First-principles data

We ran PET-OMAD-S (machine-learned potential) on NiAl3 (space group P-6m2) and found that its bulk modulus is 108 GPa. We ran PET-OMat-S (machine-learned potential) on ordered Zr0.5Hf0.5C (space group P4/mmm) and found that its bulk modulus is 229 GPa. We ran PBEsol on zinc-blende InP (space group F-43m) and found that its bulk modulus is 67 GPa. Experimentally, it has a bulk modulus of 71.1 GPa (zincblende, single crystal, 300 K, from measured elastic constants, ultrasonic wave velocities). When ordered Mg3Sb0.5As1.5 (space group Cm) is calculated with PBEsol, the bulk modulus is 53 GPa.